ordered Ge$_{0.625}$Si$_{0.375}$ (Cm, #8), (010) biaxial strain, ε = +2% / DFT (LDA) / volume per atom 22.1 Å^3/atom